{"compound": "AgCu2Al4", "space_group": "Cmmm, orthorhombic", "system": "in the RhCu2Al4 lattice", "method": "r2SCAN", "density of states N(E) averaged over approximately EF ± 0.2 eV [states/eV per atom]": 0.244}
{"compound": "WCo2", "space_group": "C2/m, monoclinic", "system": "12 GPa", "method": "PBEsol", "density of states N(E) averaged over approximately EF ± 0.2 eV [states/eV per atom]": 1.052}